Calculated properties

* the reaction Ru(CH2CHCHCH2)(PhEt)* → Ru(CH2CHCHCH)(PhEt)* + H* on Ru(0001) precovered with 0.6 PhEt per nm², 1.59 nm² cell, PhEt: ethylbenzene: harmonic transition-state theory on RPBE//rev-vdW-DF2 (remark: may be too fast, as any rise to the separated fragments isn't counted) log10 of the reactive uptake coefficient at 300 °C, excluding site blocking by the layer -6.1
* reaction Mo(CH2CHCH2)Cp(CO)2* → Mo(cyclo[CCHCHCHCH])(CH2CHCH2)(CO)2* + H* on Mo(321) precovered with 1.8 CH2CHCH2 per nm², 1.67 nm² of surface per periodic cell: harmonic transition-state theory on rev-vdW-DF2 (remark: this method missed its lab check on clean surfaces' barriers; the layer rearranges into a higher form than its reference, and a lower one may exist; the search may have missed a lower arrangement of the layer; may be too fast, as any rise to the separated fragments isn't counted) log10 of the reactive uptake coefficient at 300 °C, excluding site blocking by the layer 0.0
* CH3CH2OH* → CH3CHOH* + H* on Rh(111) already carrying 3.0 × 10¹⁴ PF3/cm², 1.01 nm² of surface per periodic cell: harmonic transition-state theory on optB88-vdW//rev-vdW-DF2 (remark: the same calculation in rev-vdW-DF2 missed its lab check on clean surfaces' barriers; any barrier to entering the layer is left out) log10 of the reactive uptake coefficient at 300 °C, excluding site blocking by the layer -1.2
* the reaction Ir(CH2CHCH2)(CO)3* → Ir(CH2CHCH)(CO)3* + H* on Ir(211) precovered with 7.7 O per nm², 1.82 nm² cell: harmonic transition-state theory on RPBE//rev-vdW-DF2 (remark: a lower path, on which other bonds change too, may exist; the path may rise further; only an estimate, as no saddle converged; may be too fast, as any rise to the separated fragments isn't counted) log10 of the reactive uptake coefficient at 300 °C, excluding site blocking by the layer -21.8